Simulation summary

According to r²SCAN+rVV10, Cl2H3Rb5 (C2/m) has an electron mass 16° off the a-axis of 0.50 m0, an electron effective mass m_e* along the b direction of 0.56 m0 and an electron effective mass at 16° from c* of 2.6 m0.
At the r2SCAN meta-GGA level, ScZn2Zr (P4/mmm) shows an electronic density of states at the Fermi level N(E_F) of 0.61 per eV per atom.
According to r2SCAN meta-GGA, Ba2Ga3Rh (P63/mmc) has a width of the hyperbolic region of 0.00 eV and an average imaginary part of the interband relative permittivity (800–2500 nm) of 28.
At the r²SCAN+rVV10 shifted to the HSE06 gap level, C11H14Ag2I3NS2 (P-1) shows a refractive index at 589 nm for light polarized at 30° to a of 1.90, a refractive index n for 589 nm light polarised at 44° to the c axis of 2.08 and a n (λ = 589 nm, E at 42° to b) of 2.22.
According to r2SCAN meta-GGA, DyN2PaSe (I4mm) (remark: 4f levels left out) has a calculated energy gap of 1.92 eV.
According to r2SCAN meta-GGA, Al5GaRu6 (Immm) has an absorptive part of the interband relative permittivity at 0.5 eV of 28, an absorptive part of the interband relative permittivity at 0.75 eV of 8.4, an absorptive part of the interband relative permittivity at 1 eV of 4.0, an absorptive part of the interband relative permittivity at 1.25 eV of 2.3, an absorptive part of the interband relative permittivity at 1.5 eV of 1.4 and an absorptive part of the interband relative permittivity at 2 eV of 2.3.
According to r2SCAN meta-GGA, MoRu3Ti4 (P4/mmm) has an absorptive part of the interband relative permittivity at 0.5 eV of 50, an absorptive part of the interband relative permittivity at 0.75 eV of 33, an absorptive part of the interband relative permittivity at 1 eV of 15, an absorptive part of the interband relative permittivity at 1.25 eV of 24, an absorptive part of the interband relative permittivity at 1.5 eV of 29 and an absorptive part of the interband relative permittivity at 2 eV of 37.
At the r2SCAN meta-GGA level, BFe2Ir (Cmcm) shows a Fe–B nearest-neighbor distance of 2.12 Å and an Ir–B nearest-neighbor distance of 2.17 Å.
At the r2SCAN meta-GGA level, AgCa4Cd3 (R-3m) shows a ΔE_f of -0.34 eV/atom.
At the r²SCAN+rVV10 level, BiSeSn (Cm) shows a mean Bader basin volume V_Bader of Bi of 33.6 Å³, a mean Bader basin volume V_Bader of Sn of 26.2 Å³ and a mean Bader basin volume V_Bader of Se of 30.9 Å³.
At the r2SCAN meta-GGA level, Pd3Pt2Rh2 (P-1) shows a Bader partial charge averaged over Rh sites of 0.18 e, a Bader partial charge averaged over Pd sites of 0.03 e and a Bader partial charge averaged over Pt sites of -0.22 e.
According to r²SCAN+rVV10, Rb2AgU2S6 (C2/m) has a 4p-projected electron count per Rb site in the occupied bands of 6.0, an occupied Rb 4p band centre relative to the VBM of -11.45 eV, a 4d-projected electron count per Ag site in the occupied bands of 9.9, an occupied Ag 4d band centre relative to the VBM of -3.57 eV, a 6d-projected electron count per U site in the occupied bands of 2.5 and a 5f-projected electron count per U site in the occupied bands of 2.8.